the Ni2Si/BAs (001) interface was studied in r²SCAN with HSE06 band edges (remark: this method failed a lab check: a barrier's change between two contacts on one III–V crystal; this method failed a lab check: a barrier's change between two nitrides or other such compounds on Si or Ge), where its n-type barrier height equals 1.31 eV and its p-type barrier height equals 0.46 eV.

Within r²SCAN+rVV10, tetragonal WSi2 (001) on a cubic Lu2Ti2O7 (100) substrate (remark: this method failed a lab check: work of separation) is found to have a work of separation W_sep of 1.73 J/m^2.

the YCu2/6H-SiC (0001) interface was studied in r2SCAN, where its interfacial energy γ equals 1.24 J/m^2.

fcc Rh (100) on a tetragonal SnO (001) substrate was studied in r²SCAN+rVV10, where its d_min (film–substrate) equals 2.79 Å and its interface dipole potential equals 0.85 eV.

C2/c LaNbO4(010) on I41/amd HfSiO4(110) was studied in r²SCAN+rVV10, where its work of separation W_sep equals 1.00 J/m^2, its d_min (film–substrate) equals 2.03 Å and its interface dipole potential equals -0.72 eV.

Within r2SCAN, W on GaP(001) is found to have an interfacial energy γ of 1.91 J/m^2.

the Cr/ZnO (10-10) interface was studied in r²SCAN with HSE06 band edges (remark: this method failed its lab check), where its n-type barrier height equals -0.04 eV and its p-type barrier height equals 2.54 eV.

Ni(111) on N-ended Ta2N(−12−11) (ε-Fe2N structure) was studied in r²SCAN+rVV10 (remark: this method failed its lab check), where its work of separation W_sep equals 3.90 J/m^2, its work of adhesion W_ad (at most 2γ_metal) equals 3.90 J/m^2 and its Young–Dupré contact angle equals 55 deg.